Task: estimate the HSE06 hybrid DFT result for LaInS2 [R-3m] (+3% biaxial strain in the (0001) plane).
Answer: unit-cell parameter a 4.373 Å, cell parameter along the c axis 21.71 Å, crystal density 4.404 g/cm^3, mean nearest-neighbour distance 3.021 Å, minimum distance from S to its nearest neighbors 2.924 Å and maximum first-shell bond length around sulfur 3.311 Å

Task: estimate the G0W0+BSE result for TeF6 [Im-3m] (at 6 GPa).
Answer: binding energy Eb of the lowest-energy direct exciton 3.531 eV, lowest optically allowed excitonic transition energy 7.495 eV and BSE refractive index at 589 nm 1.415